According to r²SCAN+rVV10, CSe2 (Pa-3) (at 0.5 GPa) has a calculated band gap of 2.49 eV.

At the DFT-HSE06 level, ScIn2BN4 (R3m) shows a calculated band gap of 1.76 eV.

According to mBJ, Zr2Hf2S7Se (Cm) has a calculated band gap of 1.08 eV.

At the TPSSh level, PbNiH6 (R-3m) (+2.4% equibiaxial strain in (10-10)) shows a calculated band gap of 2.93 eV.

According to MS1, Fe3Cu2Co2 (C2/m) (on the lattice of Ru3Cu2Co2) has a calculated band gap of 0.00 eV.

At the DFT-PBEsol level, HgCdOTe (P-4) shows a calculated band gap of 0.00 eV.

According to DD-PBE0, ZrSi3O8 (Cmmm) has a calculated band gap of 5.47 eV.

According to DFT-PBEsol, Ni5Co4Mo3 (P4/mmm) has a calculated band gap of 0.00 eV.

According to PBEsol+D3(BJ), ZnPbHg6Se8 (Pm) has a calculated band gap of 0.00 eV.

According to DFT-r2SCAN, Be2Cd3Te5 (R3m) has a calculated band gap of 1.54 eV.

According to DFT-HSE06, CdSiAs2 (Amm2) has a calculated band gap of 0.00 eV. Experimentally, CdSiAs2 (chalcopyrite, I-42d) has a band gap of 1.55 eV (at Γ).

At the DFT-HSE06 level, InMo3Cr2V6 (Immm) (pressure: 6 GPa) shows a calculated band gap of 0.00 eV.

At the HSE06+D3(BJ) level, C24H15NF6O8S8 (P-1) shows a calculated band gap of 0.72 eV.

According to rMS-RPBEl, full-Heusler GaCo2Zr (Fm-3m) (-2% equibiaxial strain in (001)) has a calculated band gap of 0.00 eV.

At the HSE06+D3(BJ) level, C4H6As10 (P21/c) (pressure: 1 GPa) shows a calculated band gap of 0.46 eV.

At the DFT-HSE06 level, ScB12 (Fm-3m) shows a calculated band gap of 0.00 eV. Experimentally, ScB12 (phase not stated) has a band gap of 0 eV (a metal, no gap).